PBE run on ordered Hf0.5Zr0.5O2 (Pc, monoclinic), constrained to the HfTiO4 lattice finished: average distance from each atom to its closest neighbor = 2.021 angstrom, average distance from the Zr site to its 5 nearest neighbors = 2.081 angstrom